Ba2Mg(BO3)2 (R-3m) was studied in DD-r²SCANH with spin-orbit coupling, where its excess of the least direct gap over the band gap by DD-r2SCANH equals 0.06 eV. Within DD-r²SCANH with spin-orbit coupling, SnO2 (Pnma) is found to have an excess of the least direct gap over the band gap by DD-r2SCANH of 0.00 eV. SrLuO2F (P-3m1) was studied in DD-r²SCANH with spin-orbit coupling, where its excess of the least direct gap over the band gap by DD-r2SCANH equals 0.05 eV. Within DD-r²SCANH with spin-orbit coupling, rock-salt CsF (Fm-3m) is found to have an excess of the least direct gap over the band gap by DD-r2SCANH of 0.14 eV. Lu2Mo3O12 (C2/c) was studied in DD-r²SCANH with spin-orbit coupling, where its excess of the least direct gap over the band gap by DD-r2SCANH equals 0.05 eV. Within DD-r²SCANH with spin-orbit coupling, double perovskite Cs2NaBiBr6 is found to have an excess of the least direct gap over the band gap by DD-r2SCANH of 0.31 eV. Within DD-r²SCANH with spin-orbit coupling, Mg3BiN (Pm-3m) is found to have an excess of the least direct gap over the band gap by DD-r2SCANH of 0.25 eV. Within DD-r²SCANH, KSiBO4 (Cm) is found to have an excess of the least direct gap over the band gap by DD-r2SCANH of 0.06 eV. Within DD-r²SCANH with spin-orbit coupling, beta-RbCuC2 is found to have an excess of the least direct gap over the band gap by DD-r2SCANH of 0.15 eV. Within DD-r²SCANH with spin-orbit coupling, LaCu3Te3 (R-3) is found to have an excess of the least direct gap over the band gap by DD-r2SCANH of 0.51 eV. CsAuS2 (P2/c) was studied in DD-r²SCANH with spin-orbit coupling, where its excess of the least direct gap over the band gap by DD-r2SCANH equals 0.07 eV. Within DD-r²SCANH with spin-orbit coupling, Os3As2P4 (Pnnm) is found to have an excess of the least direct gap over the band gap by DD-r2SCANH of 0.00 eV.